First-principles data

RuNiCu in Imm2, orthorhombic, +2.4% [010] uniaxial strain; WC; density of states within about 0.2 eV of the Fermi level 1.574 states/eV per atom; mean Fermi velocity 2.049 10⁵ m/s
rhodium germanide in Pnma, orthorhombic, under +1.5% shear between [010] and [001]; PET-MAD-S 1.6 (machine-learned potential); energy relative to the unstrained cell 0.658 meV/atom; shear stress 0.968 GPa
C₄H₄O₂ in P2₁, monoclinic, at 2 GPa; HSE06+BSE; binding energy of the lowest direct exciton 2.385 eV; energy of the lowest bright exciton 3.856 eV
Mg2AsN3 in Cmc21, +2.25% shear strain between [100] and [001]; DD-r2SCANH; calculated smallest direct gap 5.036 eV; median energy of the optical transitions 10.32 eV